Crystal; Symmetry; Case; Theory; Theoretical band gap [eV]
Zr2AgIn; Pmmm; -; r²SCAN; 0.00
fluorite-type cobalt disilicide; -; under uniaxial strain of -1% in the [111] direction; HSE06; 0.00
rhombohedral SnPdF6; R-3m; -; HSE06; 2.33
tetragonal Ta2Ge3; I4/mmm; -; HSE06; 0.00